Simulation summary

Th4Ir4Pd3Pt (space group Pmmm) by r2SCAN meta-GGA => average volume per atom 20.2 Å3/atom
NaVTe2 (space group P-3m1) by GGA-PBE => average volume per atom 26.6 Å3/atom